Simulation summary

compound  space group  case  functional  remark  surface formation energy [J/m2]  observed
CoAuSe4  No. 14  (010) surface plane, t_film = 9.0 Å  RPBE  doubtful: it includes the strain energy of another functional's geometry  0.19  -
HfZr2TiN2  Amm2  (010) surface, 3.8 Å film  PET-OMAD-S (machine-learned potential)  -  2.16  -
PdCuSn2  No. 58  (010) surface plane, t_film = 14.1 Å  DFT (PBEsol)  -  1.10  -
delta-titanium dihydride  No. 225  (111) surface plane, t_film = 17.9 Å  r2SCAN meta-GGA  doubtful: it includes the strain energy of another functional's geometry  1.36  -
MgAg2  No. 71  (001) surface plane, t_film = 4.4 Å  PBE+SOC  doubtful: it includes the strain energy of another functional's geometry  1.08  -
Fe2O3  R-3c  (10-11) surface, 7.8 Å film  rigid-ion Morse (force field)  -  4.16  Fe2O3 (haematite, R-3c): mean surface energy = 1.357 J/m² (surface free energy in vacuo)
Ga3PAsSb  No. 156  (11-20) surface plane, t_film = 6.1 Å  vdW-DF-cx  doubtful: it includes the strain energy of another functional's geometry  0.72  -
Co3Ag  No. 139  (100) surface plane, t_film = 7.4 Å  MACE-MPA-0 (machine-learned potential)  -  1.55  -
NbMo5  No. 10  (100) surface plane, t_film = 8.3 Å  PET-MAD-S 1.6 (machine-learned potential)  -  3.26  -
ZrTiN2  P4/mmm  (110) surface, 8.9 Å film  r2SCAN meta-GGA  doubtful: it includes the strain energy of another functional's geometry  1.47  -
Sc2Ni2Sn  No. 127  (100) surface plane, t_film = 7.0 Å  DFT-LDA  -  1.78  -
Co2NiSi6  I4/mmm  (100) surface, 3.8 Å film  PET-OMAD-S (machine-learned potential)  -  1.79  -
Zr2TiC3  No. 71  (001) surface plane, t_film = 14.6 Å  PET-OMat-S (machine-learned potential)  -  2.84  -
AlB2  P6/mmm  (11-20) surface, 10.5 Å film  DFT (PBEsol)  -  2.32  -
TaTiRu2  No. 123  (110) surface plane, t_film = 8.7 Å  DFT (PBE)  doubtful: it includes the strain energy of another functional's geometry  2.17  -
ordered In0.6Al0.4P0.6As0.4  No. 8  (010) surface plane, t_film = 6.1 Å  DFT (PBE)  doubtful: it includes the strain energy of another functional's geometry  0.68  -
MnP-type zirconium monotelluride  No. 62  (001) surface plane, t_film = 7.0 Å  DFT-LDA  doubtful: it includes the strain energy of another functional's geometry  0.98  -
Hf2CN  No. 166  (10-10) surface plane, t_film = 5.5 Å  DFT (PBEsol)  doubtful: it includes the strain energy of another functional's geometry  3.90  -
RuNiAl3  No. 107  (110) surface plane, t_film = 6.5 Å  PET-OMat-S (machine-learned potential)  -  1.60  -
PdNiGe2  No. 31  (100) surface plane, t_film = 5.3 Å  DFT (PBE)  -  1.10  -
GaAl4Sb5  Imm2  (100) surface, 4.3 Å film  r2SCAN meta-GGA  -  0.52  -
C11b tungsten silicide  -  (001) surface plane, t_film = 11.8 Å  r2SCAN meta-GGA  doubtful: it includes the strain energy of another functional's geometry  2.62  -
CoB  Pnma  (100) surface, 7.7 Å film  SevenNet-0 (machine-learned potential)  -  2.59  -
β-germanium(IV) nitride  No. 176  (0001) surface plane, t_film = 4.6 Å  r2SCAN meta-GGA  -  2.37  -
ordered Ga0.5Al0.5P0.5As0.5  No. 156  (11-20) surface plane, t_film = 3.9 Å  PET-OMAD-S (machine-learned potential)  -  0.68  -
Ta5Nb  No. 10  (100) surface plane, t_film = 8.5 Å  PET-OMat-S (machine-learned potential)  -  2.50  -
rock-salt potassium fluoride  -  (001) surface plane, t_film = 10.6 Å  PBE+D4  doubtful: it includes the strain energy of another functional's geometry  0.23  -
ordered AlAs0.5Sb0.5  No. 160  (11-20) surface plane, t_film = 10.5 Å  DFT-LDA  doubtful: it includes the strain energy of another functional's geometry  0.77  -
zinc-blende cadmium(II) sulfide  -  (110) surface plane, t_film = 18.5 Å  r2SCAN meta-GGA  -  0.47  -
RhPtO4  Cmmm  (010) surface, 12.8 Å film  DFT (PBEsol)  -  1.08  -
rock-salt nickel monoxide  -  (001) surface plane, t_film = 10.2 Å  DFT (PBEsol)  doubtful  0.55  -
Au3Cd  No. 221  (111) surface plane, t_film = 9.7 Å  MS2  doubtful: it includes the strain energy of another functional's geometry  1.01  -